Simulation summary

According to r²SCAN+rVV10, K3Mg2Cl7 (I4/mmm) has a hole polaron level depth (ε_pol − E_VBM) of 2.84 eV, a self-trapped hole (STH) binding energy of 0.93 eV and an activation energy for hole hopping of 0.269 eV. At the hybrid DFT (HSE06) level, Ga4CdSb4S (R3m) shows a theoretical VBM–CBM gap of 0.70 eV. According to r²SCAN+D4, a neutral S vacancy in Bi2AsS2 (C2/m) has a total magnetic moment difference (cell with one vacancy minus perfect cell) of 0.00 μ_B. According to DFT (r2SCAN), the (001) surface of ZrSiTe (P4/nmm) has an E_surf of 0.07 J/m^2. According to hybrid DFT (HSE06), Sc3O4Br (Pmmn) has a theoretical direct band gap of 4.17 eV and a theoretical band-gap energy (incl. SOC) of 3.62 eV. At the DFT (r2SCAN) level, RhAs2 (P21/c) shows a formation energy of -0.57 eV per atom. At the r²SCANh level, Bi7LaSi8O28 (C2) shows a theoretical band-gap energy (incl. SOC) of 3.20 eV, a theoretical density of 6.18 g/cm³ and an energy relative to competing phases of 58 meV atom⁻¹. According to PET-MAD, on structures that it relaxed and DFT didn't, the (0001) Ru7W surface (P-6m2) (remark: on the Ru side of (0001), next to Ru) has a dissociation barrier of adsorbed H2 (MLIP, on MLIP-relaxed structures) of 0.03 eV, a transition-state energy for H2 dissociation (MLIP energies and geometries) of -0.06 eV and a MLIP energy of adjacent coadsorbed H2 fragments (MLIP-relaxed structures) of -0.80 eV. At the DFT (r2SCAN) level, AgCa2Ge2 (C2/m) shows a bulk modulus K of 57 GPa. At the DFT (r2SCAN) level, GaIr16Si15 (Cm) shows a mean atomic volume of 14.1 Å³ per atom. According to DFT (r2SCAN), B20 SnRh has a theoretical density of 10.75 g/cm³, an energy relative to competing phases of 27 meV atom⁻¹, an atomization energy per atom of 4.81 eV per atom and an electronic DOS g(EF) of 0.22 per eV per atom. At the HSEsol level, Sc2ZnO4 (Fd-3m) shows a net magnetic moment μ of 0.00 Bohr magnetons per atom. According to r²SCAN+rVV10, Y4CI5 (C2/m) has a G of 23 GPa and a modulus of elasticity in tension of 56 GPa. At the rev-vdW-DF2 level, Al2HgSe2 (R-3m) shows a mean atomic volume of 27.6 Å³ per atom. According to r²SCAN, against HSE06's band edges, a vanadium substitutional on Mo in Mo3Zn2O8 (P63mc) has a position of the defect's donor level below E_CBM of 1.98 eV, an acceptor ionization energy of 1.59 eV, an ionisation energy of the defect's deepest level with respect to the closer band edge of 1.33 eV, a defect emission peak energy of 1.03 eV and a classical barrier for nonradiative carrier capture of 0.47 eV. According to DFT (r2SCAN), AlFeMn2 (Imm2) has a mean atomic volume of 13.0 Å³ per atom.